When the transition state of the gas-phase protolysis Sn(CH3)2Cl2 + HCl → Sn(CH3)Cl3 + CH4 (singlet path) is calculated with ωB97X-D3(BJ), the length of the breaking Sn–C bond is 2.29 Å, the Mayer bond order of the scissile tin–carbon bond is 0.68, the length of the breaking H–Cl bond is 1.63 Å, the Mayer bond order of the scissile hydrogen–chlorine bond is 0.42, the forming Sn–Cl bond length is 2.75 Å and the MBO of the forming Sn–Cl bond is 0.44.

We ran ωB97X-D3(BJ) on the gas-phase TS for protolytic formation of Sn(HCOO)(CH<sub>3</sub>)<sub>3</sub> from Sn(CH<sub>3</sub>)<sub>4</sub> and HCOOH with release of CH<sub>4</sub> (reaction path with 2S+1 = 1) and found that its length of the breaking Sn–C bond is 2.38 Å, its Mayer bond order of the scissile tin–carbon bond is 0.57, its length of the breaking H–O bond is 1.33 Å, its Mayer bond order of the scissile hydrogen–oxygen bond is 0.38, its forming Sn–O bond length is 2.50 Å and its MBO of the forming Sn–O bond is 0.31.